LDA gives Mg-substituted ZnO in the zinc blende structure, with a Mg cation site fraction of 58.3% (unstressed, disorder represented by a single Mg28Zn20O48 quasirandom cell) (remark: not checked against measurements) an energy difference from the wurtzite phase, E − E_wurtzite of 36.1 meV per formula unit.
DD-r²SCAN predicts that the C-vacancy pair (C_{Si}–V_{Si}) in zinc-blende SiGe (space group F-43m) (ordered alloy, total magnetic moment 0 μB for q = 0 and 1 μB for q = -1) (remark: the same atoms are lower as another defect; the spin is unsure; a lower electronic state was found; such values missed their lab check) has a PL band width W(0 K) for electron capture by the 0 state of 0.05 eV and an emission bandwidth at 0 K for hole capture by a center of charge -1 of 0.09 eV.
r²SCAN predicts that the N_O defect in a-Ga-Zn-O (Ga/Zn = 2/1) (on a threefold-coordinated O site with Ga neighbors at 1.85, 1.90 and 1.90 Å in the pristine host) (remark: a learned potential made the glass; not checked against measurements, and a related check on crystals missed; one site in one model) has a reaction energy for filling the oxygen vacancy with ½N2 (charge state 0 → -1, Fermi level at the CBM, negative if favorable) of -0.57 eV and a reaction energy for filling the oxygen vacancy with ½N2 (charge state +2 → -1, Fermi level at the CBM, negative if favorable) of -1.59 eV.
r²SCAN-D4//ωB97X-D3(BJ) predicts that the gas-phase dissociation Hf(MeCp)2 → Hf(MeCp) + MeCp (remark: not checked against measurements; a ground state's spin is unsure) has a BDE at 0 K of 4.54 eV.
HSE06 on r²SCAN+rVV10 geometries predicts that an unsupported 8-cation-layer (011) slab cleaved from ferroelectric o-ZrO2 (Pca21) (polar axis c, in-plane lattice relaxed, with areas as cut, with 1 × (OH⁻ added on the positive face and H⁺ added on the negative face) per 38 Å² cell) (remark: not checked against measurements; sensitive to the arrangement of H) has a ΔE_vac (P+ surface minus P− surface) of 1.00 eV.
G0W0@r²SCAN + r²SCAN+rVV10 relaxation energies gives substitutional Ce on the B site (Ce_{B}) in h-boron nitride (remark: less sure for a partly filled d or f shell; the host's gap may be too narrow; a doubtful quasiparticle; not converged with the cell's size; not checked against measurements) a (+/0) charge transition level above the VBM of 2.37 eV.
optB88-vdW//rev-vdW-DF2 predicts that MoF6(g) + 6 Zn(C2H5)2(g) → Mo(s) + 6 Zn(C2H5)F(g) + 6 C2H4(g) + 3 H2(g) (remark: this method missed its lab check, putting depositions too far uphill) has an electronic energy change of the reaction, ΔE of 3.66 eV, a free energy change of the reaction at 200 °C, 1 bar of each gas of -2.57 eV, a free energy change of the reaction at 300 °C, 1 bar of each gas of -3.68 eV and a free energy change of the reaction at 400 °C, 1 bar of each gas of -4.78 eV.
r²SCAN-D4//ωB97X-D3(BJ) predicts that the gas-phase dissociative ionization e⁻ + C2F5I → C2F5⁺ + I + 2 e⁻ (parent molecule: pentafluoroiodoethane) has a thermodynamic threshold energy at 0 K of 11.42 eV.
r²SCAN gives Pd2In (space group Pnma) (structure optimized with r2SCAN, axes chosen so that c > a > b) an average Fermi velocity of 7.26 ×10⁵ m/s.
PW6B95-D3(BJ)//ωB97X-D3(BJ) (ωB97X-V for some structures) gives the gas-phase oxidative addition MoCp(CO)(NO) + HI → MoHCpI(CO)(NO) (remark: the same calculation in ωB97M-V missed its lab check on transition metals' reaction enthalpies) a molar reaction enthalpy Δ_rH at T = 298 K of -189.5 kJ mol⁻¹.
transition-state theory on rev-vdW-DF2//r²SCAN+rVV10 gives HfCl4 adsorbed on a full inhibitor layer of trimethoxy(propyl)silane (bound by Si(nPr)(OMe)3 → SiC5H13O2* + CH3O*; 1.3 per nm²), less one molecule per cell, on bare C54 TiSi2(001) surface (1.57 nm² supercell, gas pressure 10 Pa) (remark: not checked against measurements; the slab has a lower form; with estimated vibrations) a log10 of the fractional coverage of physisorbed or chemisorbed intact molecules in equilibrium with the gas at 250 °C, not counting reactions of 0.0.
transition-state theory on optB88-vdW//r²SCAN+rVV10 gives (cyclopentadienyl)tris(dimethylamido)hafnium adsorbed on a full inhibitor layer of 3-hexyne (bound by hexyne → C6H9* + ½ H2; 2.7 per nm²) on bare Cu(111) (1.48 nm² cell, gas at 10 Pa) (remark: not checked against measurements; the inhibitors move aside, over an unknown barrier; with estimated vibrations) a log10 of the fractional coverage of physisorbed or chemisorbed intact molecules in equilibrium with the gas at 250 °C, not counting reactions of -5.7.
r²SCAN predicts that Mo substituting for Al at the (101)[010] symmetric tilt grain boundary in θ-CuAl2 (substituting for Al 2.4 Å from the boundary plane, one solute atom per 0.92 nm²) (remark: not checked against measurements; a lower structure of the clean boundary exists) has an impurity segregation energy with respect to a substitutional lattice site in bulk CuAl2 (negative if bound) of -0.12 eV.
rev-vdW-DF2//r²SCAN+rVV10 gives the reaction Al (adatom) + Si (top layer) → Al (top layer) + Si (adatom) (incorporation of an adatom) on clean Si(001)-(2×1) under −3.0% biaxial strain (in-plane supercell area 2.22 nm²) (remark: not checked against measurements; includes a rearrangement of the surface) an E_incorp (negative if energetically favourable) of 0.08 eV.
LDA gives HfO2:Gd (Pca2₁, 6.25% cation-site substitution, 1.56% of O sites vacant for charge balance) (single-domain (001) epitaxial film at +3% in-plane biaxial strain, single Hf30Gd2O63 SQS, 1 ∥ long axis, 3 ∥ polarization defined relative to the fluorite phase) (remark: not checked against measurements) an effective piezoelectric coefficient d33,f of a clamped film along the film normal of -7.20 pm/V.
r²SCAN+rVV10//rev-vdW-DF2 gives the CH3C(CH3)OH adsorbate on Ni(111) (remark: the same calculation in rev-vdW-DF2 missed its lab check) an energy of formation from CH4(g), H2O(g) and H2(g) of 2.22 eV.
PBEsol + Boltzmann transport gives P21/m AuAl(010) with one adsorbed F atom per cell (160 Å² surface cell, cell with β = 92°) (remark: the same calculation in r2SCAN missed its lab check on pure metals; a wider cell would probably scatter more) a diffusivity of surface scattering, 1 - p (0 if perfectly specular) of 0.270, a one surface's contribution to (ρ − ρ_0)d in a thick film, averaged over all current directions of 5.42 μΩ cm nm, a dρ/d(1/t) per surface in the thick-film limit, J ∥ [100] of 7.22 μΩ cm nm, an added resistivity times thickness per surface of a thick film (current perpendicular to [100]) of 3.63 μΩ cm nm, a σ_diff per defect of 7.6 Å² and a Δ(ρt)/n_d with n_d in nm⁻² (clean surface as reference) of 1.52 μΩ cm nm.
r²SCAN+rVV10 gives a surface O atom (bonded to Zn, and to Si of the adsorbate; accepting an H bond from O; 0.7 Å above the adsorbate-free surface's top heavy atom) beside reacted SiCl4 (split into Cl3Si (on O) and Cl (on Zn)) on hydroxylated wurtzite ZnO(0001), with 5.6 bridging OH per nm² (coverage 0.92 per nm²) (remark: the slab has an unscreened polarization field; other products may be lower) an O–Zn bond length of 1.97 angstrom, an O–Si bond length to the adsorbate of 1.57 angstrom and an acceptor···H separation in the H bond accepted from O–H of 1.70 angstrom.
r²SCAN predicts that an O atom (bonded to 4 Zn; 3.58 Å from the defect) at an O vacancy holding two H (charge 0; as two H on metals; the missing O was bonded to 4 Zn; nearest metals Zn at 1.7 Å, Zn at 1.8 Å, Zn at 2.8 Å, Zn at 2.9 Å and Zn at 3.7 Å) in a-Ga-Zn-O (cation ratio Ga:Zn = 1:5) (remark: such values missed their lab check; a learned potential made the glass) has a ¹⁷O C_Q of 1.61 MHz and an EFG asymmetry parameter η of 0.89.
PBE0-D3(BJ) predicts that gaseous WF6(NCMe) (NCMe: acetonitrile) has a molecular dipole of 3.56 D, an energy of the highest-lying occupied molecular orbital of -9.53 eV, a calculated E_LUMO − E_HOMO of 5.08 eV, a zero point energy of 158.7 kJ mol⁻¹, a S⦵(298 K) of 500 J/(mol K) and an ω of the strongest IR band (harmonic) of 712 cm-1.
r²SCAN predicts that an O vacancy (charge +1; the missing O was bonded to 3 Ga; nearest metals Ga at 1.9 Å, Ga at 1.9 Å, Ga at 2.1 Å, Ga at 3.5 Å and Ga at 3.6 Å) in amorphous In-Ga-Zn oxide (In:Ga:Zn = 1:3:2) (remark: not checked against measurements; a learned potential made the glass; this form is never the stable one in HSE06) has a root-mean-square width of the entire electron spin resonance spectrum arising from indium, gallium and hydrogen hyperfine interactions of 117.8 mT, a standard deviation of the full EPR spectrum due to In, Ga and H hyperfine splittings excluding the largest-contributing nucleus of 9.7 mT and a spin delocalization (participation ratio, fraction of the ~170-atom cell) of 0.024.
PBEsol ΔSCF on HSE06 geometries predicts that a Hf atom (bonded to 6 O at 1.97 to 2.15 Å; 4.0 Å into the amorphous HfO2 from the interface) in a stack of model 2 of the amorphous HfO2/amorphous SiO2 heterostructure (remark: atoms' shifts narrowly missed their lab check; one small model of the interface; the frozen core made Hf's shifts 21% too large in test molecules) has a Hf 4f binding energy shift relative to the average inside the amorphous HfO2 of -0.30 eV, an initial-state (IS) term of the Hf 4f core-level shift (CLS) with the mean line inside the amorphous HfO2 taken as zero of -0.39 eV and a ΔBE(Hf 4f) from final-state screening (vs. a-HfO2 interior average) of 0.09 eV.
ωB97M(2)//PBE0-D3(BJ) gives the gas-phase reaction Zr(NHiPr)(NMe2)3 → Zr(NMe2)3 + NHiPr (remark: not checked against measurements) a DH_298 (bond dissociation enthalpy) of 399.5 kJ mol⁻¹.
r²SCAN+rVV10//rev-vdW-DF2 predicts that the reaction Ti(CH3)* → Ti(CH2)* + H* on Si-terminated TiSi(210) (axes b < c < a) (remark: the same calculation in rev-vdW-DF2 missed its lab check) has an intrinsic activation energy of the surface step, from the adsorbed reactant of 1.21 eV.
PBE0-D3(BJ)//ωB97X-D3(BJ) gives the gas-phase dissociative ionization e⁻ + aniline → Ph + NH2⁺ + 2 e⁻ a thermodynamic threshold energy at 0 K of 15.49 eV.
r²SCAN+rVV10 predicts that one Mg atom on free-standing graphene with a divacancy rebuilt as three pentagons and three heptagons (where it lands, in a periodic sheet of 70 atoms) has an E_vac − E_F on the atom's side of 4.47 eV.
r²SCAN ΔSCF on r²SCAN+rVV10 geometries predicts that a Si atom (in C6H18N3Si; bonded to 3 N, and to 3 Co of the surface) of reacted SiH(NMe2)3 (split into C6H18N3Si (on Co) and H (on Co)) on clean Co(0001) (adsorption density 1.19 nm⁻²) (remark: not checked against measurements; other products may be lower) has a core-level Si 2p3/2 binding-energy shift (relative to Si bonded to H and 3 N in gaseous SiH(NMe2)3, after adding the adsorbate-free surface's work function) of -0.54 eV, an initial-state part of the Si 2p3/2 shift (relative to Si bonded to H and 3 N in gaseous SiH(NMe2)3, after adding the adsorbate-free surface's work function) of 2.19 eV and a final-state (screening) part of the Si 2p3/2 shift (relative to Si bonded to H and 3 N in gaseous SiH(NMe2)3, after adding the adsorbate-free surface's work function) of -2.73 eV.
PBEsol gives Mn at the fcc Ir Σ5 (310)[001] symmetric tilt GB (area per solute atom of 0.94 nm²) (remark: the same calculation in r2SCAN missed its lab check) a minimum segregation energy over all sites, relative to a substitutional site in bulk Ir (negative if bound) of 0.09 eV.
HSE06 on r²SCAN geometries gives an O atom (neighbours Ga at 1.93 Å (which has 5 O), In at 2.12 Å (6 O), In at 2.27 Å (6 O), In at 2.58 Å (6 O); 2.44 Å from the defect) at interstitial H (charge -1; as H on metal; nearest metals In at 1.9 Å, In at 2.2 Å, In at 2.5 Å, In at 2.6 Å and Zn at 3.2 Å) in amorphous In-Ga-Zn-O (In:Ga:Zn = 4:1:1) (remark: such values missed their lab check; a learned potential made the glass; usually not the lowest form at this charge; includes a lasting rearrangement of the glass) a ¹⁷O C_Q of -2.45 MHz and an EFG asymmetry parameter η of 0.34.
PBEsol predicts that the band of the Si-H stretch of SiH bonded to three Si (one mode per cell) at the reacting site after the step N-H* + SiMe3(NMe2) → N-SiMe3* + HNMe2 on silicon (100)-(2×1) surface with one NH2 group and one hydrogen atom per dimer and the groups lined up on one side of the row (1.2 nm² per periodic cell) (remark: the product may have lower forms) has an average bond length for the stretching mode of 1.509 angstrom.
r²SCAN gives the 15 non-hydroxyl O atoms (those within 4 Å of the defect) at an O vacancy holding two H (charge +2; as one H on metal and a hydroxyl; the missing O was bonded to 2 Ga and 1 Zn; nearest metals Ga at 1.8 Å, Zn at 2.0 Å, Ga at 2.7 Å, Zn at 3.1 Å and Zn at 3.6 Å) in low-density a-InGaZnO4 model with ρ = 5.24 g·cm⁻³ (remark: not checked against measurements; a learned potential made the glass; without the cell's charged background, about 0.2 eV higher per unit of positive charge) a site-averaged initial-state O 1s CLBE shift relative to the same sites without the defect of 0.21 eV.
transition-state theory on rev-vdW-DF2//r²SCAN+rVV10 gives the reaction Ru(tmm)(CO)3 → Ru(tmm)(CO)2* + CO* (Ru(tmm)(CO)3 = tricarbonyl(trimethylenemethane)ruthenium) at a full inhibitor layer of hexafluoroacetylacetone (enol) (bound by Hhfac → C5HO2F6* + ½ H2; 2.8 per nm²) on pristine TiN(100) (1.78 nm² supercell, gas pressure 10 Pa) (remark: not checked against measurements; from a constrained structure, not a true saddle; its electronic state is in doubt; with estimated vibrations) a k_B T² d ln k/dT for the reaction from the adsorbed state at 250 °C of 4.03 eV, a log10[k(250 °C)/s⁻¹] for the adsorbed precursor state reacting of -27.5 and a decadic logarithm of the reaction probability per incident molecule at 250 °C of -42.8.